| Crystal | Symmetry | Functional | Result |
|---|---|---|---|
| tetragonal Pt3PdSr2Sb4 | P-4m2 | r2SCAN | ⟨V_Bader⟩(Sr) 19.3 Å3; ⟨V_Bader⟩(Pd) 21.6 Å3; ⟨V_Bader⟩(Pt) 26.2 Å3; ⟨V_Bader⟩(Sb) 23.8 Å3 |
| rhombohedral ZnAg4Mg2Ba | R-3m | r2SCAN | elastic stiffness constant C11 80.9 GPa; elastic stiffness constant C12 33.2 GPa; elastic stiffness constant C13 31.2 GPa; elastic stiffness constant C33 71.5 GPa; elastic stiffness constant C44 7.2 GPa; elastic stiffness constant C14 -9.4 GPa |
| BaGdAuS3 | Cmcm | r2SCAN | E_form -1.82 eV atom⁻¹ |
| monoclinic NpP2ClO8 | C2/m | r2SCAN | mh at 7° to [100] 3.9 m_0; mh* along b 4.6 m_0; effective mass of holes at 7° to the ab-plane normal 27 m_0 |
| rhombohedral Au3CuTe2 | R-3m | r2SCAN+rVV10 | energy separation ΔE to the next valence band 0.00 eV |
| tetragonal Ir4MgLa2Sb3 | P-4m2 | r2SCAN | mean Bader charge on lanthanum atoms 1.61 e; mean Bader charge on magnesium atoms 1.56 e; mean Bader charge on iridium atoms -1.33 e; mean Bader charge on antimony atoms 0.18 e |
| orthorhombic SnGe2Se2S | Cmc2_1 | r2SCAN+rVV10 | me* along b 0.49 m_0; electron mass parallel to the a-axis 0.57 m_0; me* along c 3.2 m_0 |
| monoclinic UK3Se4 | P2/c | r2SCAN+rVV10 shifted to the HSE06 gap | n (λ = 589 nm, E at 5° to a) 2.35; refractive index at 589 nm for light polarized along b 2.52; refractive index (589 nm, nearly ⊥ ab plane) 2.64 |